{"formula": "4H-SiC", "sg": "P63mc", "case": "interstitial C, 4H polytype, charge +2, Cs symmetry", "xc": "RPBE at r²SCAN's lattice", "d(C–C) at the defect [Å]": 1.278}